Simulation summary

With HISS, we obtain for a near-interface Si vacancy with added H at HfO₂ on Si(001) (3.1 Å into the Si from interface 1, the upper (001) face of Si against HfO2) (remark: one site in one model; shallow levels aren't counted; the passivant doesn't stay bonded at the defect; includes a wider rearrangement of the stack; its rebonding leaves an atom further out short of a bond; the defect moves or rebonds away from this site; its depth differs with its charge) a stable charge state q for EF = EV (Si) of 3 e and a q at EF = E_CBM of Si of -1 e.
With HSE06 hybrid DFT, we obtain for interstitial H near the interface of HfO2/SiO2 on Si(001) (model 2) (0.6 Å into the Si from interface 4, the lower (001) face of Si against SiO2, bonded to 1 O at charge +1, bonded to 1 Hf + 1 Si at charge -1) (remark: one site in one model; shallow levels aren't counted; its depth differs with its charge) a stable charge state q for EF = EV (Si) of 1 e and a q at EF = E_CBM of Si of -1 e.
With HSE06 hybrid DFT, we obtain for an O vacancy with added F near the SiO₂/Si(001) interface (model 2) (0.8 Å into the Si from interface 1) (remark: one site in one model; shallow levels aren't counted) a stable charge state q for EF = EV (Si) of 1 e and a q at EF = E_CBM of Si of -1 e.